Computed values

Formula & Space group & Case & Method & CBM depth below vacuum [eV] \\
\hline
LaTaO4 & Cmc21 & (100) surface, ending in LaTaO4 over LaTaO4, from the bulk band edges & HSE06 & 1.88 \\